First-principles data

When the acid-hydrolysis transition state for the Sn-O bond of Sn(OH)<sub>3</sub>-OSn(OH)<sub>3</sub> (SnO<sub>2</sub> cluster) with H<sub>3</sub>O⁺ in water (6 further explicit waters, etchant at 1 mol/L, hydrolysis; at this point: Sn-O breaks and 2 H transfers) is calculated with B3LYP-D4/C-PCM, the length of the Sn–O bond to the leaving group is 2.494 Å and the magnitude of the imaginary wavenumber is 661 cm^-1.